| Compound | Space group | System | Theory | Remark | Result |
|---|---|---|---|---|---|
| K2P3 | Fddd, no. 70 | - | the study of doping limits (r2SCAN, against HSE06's band edges) | - | n-type doping limit below the conduction-band bottom -0.30 eV; p-type doping limit above the valence-band top -0.31 eV; lower doping limit -0.31 eV |
| HgZn15Si8O32 | P1, no. 1 | (010) slab | r²SCAN | - | surface energy 0.93 J/m² |
| Mg2ZnO3 | Cmc21 | (110) surface | the study of adsorption in HSE06+D4 (starting from r2SCAN's structures) | at this coverage | adsorption energy of H by HSE06+D4 0.766 eV |
| HfZr5C4 | C2/m, no. 12 | (001) slab | r²SCAN | - | work function 3.14 eV |
| Bi2InSe4 | R-3m, no. 166 | - | r2SCAN+rVV10 | - | bulk modulus 36 GPa |
| Ta7Ni6 | R-3m, no. 166 | - | r²SCAN | - | magnetic moment 0.00 μB per atom |
| La2NiO4 | Cmce, no. 64 | Mg at an interstitial site | r2SCAN+U | - | voltage for one added Mg atom -0.16 V; volume that one added Mg atom takes up 17.4 Å³; change of the cell's net moment with one Mg atom added 2 μB |
| Ta2NiAs | P2_1/m, no. 11 | (100) slab | the study of adsorption in HSE06+D4 (starting from r2SCAN's structures) | - | adsorption energy of H by HSE06+D4 -0.93 eV |
| Hf3Co | Cmcm, no. 63 | - | r²SCAN | the magnetic order is undecided | largest atomic moment 0.87 μB; magnetisation 0.00 T; size of the spin polarisation at Fermi level 0.00 %; lead of parallel spins over the best other order -29 meV per magnetic atom |
| silver metaborate (AgBO2) | Cc, no. 9 | - | HSE06 | - | calculated least direct gap 2.92 eV; calculated band gap with spin-orbit coupling 2.78 eV; density 3.97 g/cm³; energy above competing phases 37 meV/atom |
| MgGa2SnN4 | Pmn2_1, no. 31 | - | r²SCAN | - | formation energy -0.55 eV per atom |
| SrPdCu | Pnma | (101) surface, slab: large | r²SCAN | - | adsorption energy of H by r2SCAN -0.45 eV; adsorption energy of S by r2SCAN -2.275 eV; adsorption energy of H less that of S by r2SCAN 1.83 eV |
| D03 TaW3 | - | Br at an interstitial site | r²SCAN | - | volume that one added Br atom takes up 27.2 Å³; change of the cell's net moment with one Br atom added 0.00 μB |
| Cs2Mg2Te3 | C2/m, no. 12 | - | HSE06 | - | calculated least direct gap 2.59 eV; calculated band gap with spin-orbit coupling 2.43 eV |
| Nb3Sb2Te5 | Pm-3m, no. 221 | - | r2SCANh | - | volume 24.0 Å³ per atom |
| TiPdSi | Pnma, no. 62 | - | r²SCAN | - | energy of the cheapest swap of two unlike atoms 2.31 eV |